- PtCuTe4 in P2/m: DFT-PBEsol density of states within about 0.4 eV of the Fermi level 0.525 states/eV per atom
- Ir3Rh5Co8 in P3m1: PET-OMat-S (machine-learned potential) bulk modulus 204 GPa